MACE-MPA-0+D3(BJ) (machine-learned potential) run on Al6Sb5P [Cm] finished: polycrystalline shear modulus in the Voigt-Reuss-Hill approximation = 27.20 GPa, Young's modulus (Voigt–Reuss–Hill average) = 71.36 GPa, max. Γ phonon freq. (computed cell) = 377.9 cm⁻¹, energy relative to the composition-weighted average of AlP and AlSb in their F-43m forms = 28.00 meV per atom, Poisson's ratio (Voigt–Reuss–Hill average) = 0.312, Vickers hardness predicted by an empirical model = 4.107 GPa
GGA-PBEsol run on monoclinic Mg2Zn4S3Te3 [No. 8], gold-for-zinc substitution (Au_{Zn}) (next to 1 S and 3 Te), on 1 of 12 sublattice sites finished: energy of substitution = 1.5 eV
HSE06@PBE run on trigonal SnSi5C6 [No. 156], neutral antisite silicon on the carbon sublattice (Si_{C}) (site 5 of 6), periodic cell with 36 atoms finished: calculated widest gap in the density of states around EF = 1.619 eV, calculated HOMO-LUMO energy gap ΔEHL = 1.619 eV
BLYP run on rhombohedral GeSiCSn [No. 160], (11-20) face, 7.5 Å thick layer (remark: doubtful: it includes the strain energy of another functional's geometry) finished: surface energy σ = 0.8 J/m^2
MACE-MPA-0 (machine-learned potential) run on hexagonal Nb3CN2 [No. 187], (11-20) face, 7.5 Å thick layer finished: surface energy σ = 2.2 J/m^2
r²SCAN run on monoclinic Nb5C2N3 [No. 8], neutral niobium vacancy (V_{Nb}) (site 5 of 5), 30-atom supercell, referenced to the pure elements finished: E_form = 3.9 eV
GGA-PBE run on CuAuSn, slab cut parallel to the (001) plane, around 13 Å in thickness finished: workfunction = 4.5 eV
PBE0@PBE run on α-quartz SiO2 [No. 154], (0001) face, 7.3 Å thick layer finished: ionization energy = 10.3 eV [experimental value: SiO2 (amorphous): ionisation energy 9.4 eV]
PET-OMat-S (machine-learned potential) run on orthorhombic Ga4AlAs4Sb [No. 44] finished: wavenumber of the lowest-lying optical phonon at the Brillouin zone centre (negative if imaginary) = 50.78 cm⁻¹
GGA-PBE run on orthorhombic Cu3BrI2 [No. 44] finished: wavenumber of the lowest-lying optical phonon at the Brillouin zone centre (negative if imaginary) = 42.20 cm⁻¹
GGA-PBE run on rhombohedral SnPbSTe [No. 160], (11-20) face, 6.6 Å thick layer finished: calculated electronic band gap = 0.5 eV
MACE-MPA-0 (machine-learned potential) run on HfZrTiN3 [I4mm], neutral Hf vacancy, 30-atom cell, from the pure elements finished: E_form = 2.8 eV